Calculated properties

compound, space group, case, functional, remark, result
tetragonal Zr3TcPd2 intermetallic, P4/mmm, -, r2SCAN, -, formation energy per atom -0.61 eV per atom
cubic barium zinc tungsten oxide Ba2ZnWO6, Fm-3m, "temperature: 300, mass of: Zn, mass: 24.3", "Boltzmann equation in r2SCAN, with Zn's mass set to 24.3", -, "average lattice thermal conductivity at 300 K (BTE, r2SCAN) with the atomic mass of one element changed 5.08 W/(m·K); r2SCAN Boltzmann-transport lattice thermal conductivity κ_l along the best-conducting direction at 300 K after mass substitution on one element 5.08 W/(m·K); smallest principal component of the lattice thermal conductivity tensor at 300 K from the Boltzmann transport equation with r²SCAN and a modified mass for one element 5.08 W/(m·K); lattice thermal conductivity anisotropy κ_max/κ_min at 300 K with one element's mass changed (BTE, r2SCAN) 1.00; direction-averaged κ_L at 300 K without isotope scattering (r2SCAN phonon BTE, modified atomic mass for one element) 5.10 W/(m·K); mean fractional linewidth ⟨Γ/ω⟩ at T = 300 K from the phonon BTE (r2SCAN, one element assigned a different mass) 2.80 %"
triclinic InPO4·H2O, P-1, -, BSE on r2SCAN, -, O K-edge linear dichroism 2.20 Mb; Bethe-Salpeter exciton binding energy E_b of the first O 1s absorption peak -2.3 eV
monoclinic Ag2 S1 Se3 Si1 Zn1, Cm, "temperature: 900, bands: hse06, doping: 19", "Boltzmann transport at a constant relaxation time (r2SCAN's bands fitted to HSE06's, with spin-orbit coupling)", -, "Seebeck coefficient at 900 K and an electron concentration of 10¹⁹ cm⁻³ in the constant relaxation time approximation -225 μV/K; conductivity effective mass m*_c for 10¹⁹ cm⁻³ n-type doping at 900 K 0.21 m_0; Fermi surface complexity factor at an electron concentration of 10¹⁹ cm⁻³ and 900 K 0.8; peak thermoelectric power factor (PF) for electrons at 900 K with a constant relaxation time of 10 fs 8.2 μW/(cm K²); n-type PF_max (best axis, 900 K, τ = 10 fs) 8.8 μW/(cm K²); best-to-worst-axis S²σ ratio at 900 K, at the electron concentration that maximises the best-axis S²σ 1.2"
RuCu2Ga7, P4/mnc, (001) surface, r2SCAN, -, γ_surf 1.12 J/m2
triclinic Fe3 Li5 O10 Sb2, P1, -, "HSE06, on the structure from r2SCAN+U", -, high-frequency dielectric constant ε_∞ 3.88
tetragonal Nb2Pd intermetallic, I4/mmm, (001)-oriented surface, r2SCAN, -, electron work function 4.31 eV
Ba3IrO5, Immm, -, r2SCAN, the magnetic order is undecided, maximum local magnetic moment 0.25 μB; μ_0M_s 0.04 T; magnitude of the spin polarisation P at the Fermi energy 16 %; energy gain of the FM state over the most stable alternative spin configuration 0.0 meV per magnetic atom
rhombohedral platinum rhodium telluride PtRhTe3, R-3m, -, "Eliashberg theory (on r2SCAN's linear response, with PBEsol's spin-orbit correction)", -, "Sommerfeld constant from r2SCAN with any spin-orbit coupling correction included 10.95 mJ/(mol K²); anisotropic Eliashberg T_c (r2SCAN, with any spin-orbit correction) 2.6 K; total EPC strength 0.71; superconducting critical temperature T_c from the isotropic Eliashberg equations 2.4 K; clean-limit London penetration depth (r2SCAN, with any spin-orbit correction) 66 nm; ξ_0 (clean limit, r2SCAN + any SOC correction) 168 nm"
trigonal hafnium cobalt copper germanide Hf2CoCuGe2, P3m1, -, "r2SCAN, for the best-conducting or the mean polarisation", -, photon energy for an interband contribution of 1 to the imaginary permittivity (light polarized along the best-conducting direction or polarization-averaged) 0.57 eV
orthorhombic scandium tin telluride Sc2SnTe4, Pnma, temperature: 300, Boltzmann equation in r2SCAN+rVV10, -, r2SCAN BTE mode-averaged phonon linewidth normalized by frequency at 300 K 9.89 %
cubic actinium manganese oxide AcMnO3, Pm-3m, "double counting: following, bands: pbesol, kelvin: 600", PBEsol+DMFT at 600 K, -, relative resistivity variation (assumed scattering rate 1/τ → 0.1/τ) 5 %; thermoelectric power factor S²σ of the paramagnetic phase at 600 K from DMFT 0.0 μW/(cm K²); electronic contribution to the thermal conductivity of the paramagnetic phase at 600 K (DMFT) 2.3 W/(m·K)
hexagonal strontium copper arsenide SrCuAs, P63/mmc, -, "AMSET without the carriers' screening of phonons (r2SCAN's bands fitted to HSE06's, with spin-orbit coupling)", -, "AMSET-calculated hole mobility μ_h at 300 K 280 cm2/V·s; (S²σ)_max for hole doping (AMSET, T = 300 K) 7.8 μW/(cm K²); AMSET thermopower at 300 K for 10¹⁹ cm⁻³ hole doping 146 μV/K; p-type zT_max at 300 K for an assumed κ_lat 0.15; hole mobility μ_h at 300 K along the second-highest-mobility axis (AMSET) 387 cm2/V·s; 1/τ_POP (holes, pure crystal, 300 K) 31.9 per ps"
Ca3Fe2Hf2SiO12, I41/acd, -, r2SCAN+U, -, "Λ_50 (r2SCAN+U phonon BTE, 300 K) 45.4 nm; r2SCAN+U BTE 4ph share of heat-carrying phonon scattering at T = 300 K 4.6 %"
orthorhombic barium lanthanum oxide Ba2LaO3, Immm, -, linear response in r2SCAN, -, total EPC strength 0.44
vacancy-ordered double perovskite Cs2TiCl6, -, -, r2SCAN+rVV10, -, G 8 GPa; Young's modulus E 21 GPa
monoclinic Ge1 Sc4 Te3, C2/m, (101)-oriented surface, r2SCAN, -, electron work function 3.47 eV
orthorhombic Ag2 Ge1 S2 Te1, Imm2, -, r2SCAN+rVV10, -, formation energy per atom -0.20 eV per atom
ScInSn, Cmcm, -, r2SCAN+rVV10, -, formation energy per atom -0.51 eV per atom
double perovskite Sr2LuRuO6, -, -, r2SCAN, -, density 6.81 g/cm³; signed distance to the hull of all other phases (positive above) -43 meV/atom; energy of cohesion 5.87 eV per atom
tetragonal ordered Mg0.875Cd0.0625Zn0.0625O, I4/mmm, -, HSE06, -, magnetic moment per atom 0.00 Bohr magnetons per atom
hemusite (Cu6SnMoS8), -, -, r2SCAN, -, ε_∞ (r2SCAN) 7.62
cubic platinum tin sulfide PtSnS, P213, -, HSE06, -, valence-band N_v*K* at the HSE06 level 6.6; smallest principal hole effective mass (HSE06) 0.36 m_0; HSE06-calculated hole mass m_h along the highest-mass direction 0.36 m_0; smallest HSE06 direct gap between the top two valence bands near the band edge 0.31 eV; assured valence-band Fermi surface complexity factor N_v*K* from HSE06 6.6; assured hole density-of-states effective mass (HSE06) 1.26 m_0
W5Al, Cmmm, -, r2SCAN, -, density 16.68 g/cm³; signed distance to the hull of all other phases (positive above) 96 meV/atom; energy of cohesion 7.20 eV per atom; total density of states (TDOS) at E_F 0.42 per eV per atom